| Crystal | Space group | Theory | Theoretical band gap [eV] |
|---|---|---|---|
| Ni₃Pd₅Ag₂Cu₂In₄ | Cm | DFT (PBEsol) | 0.0 |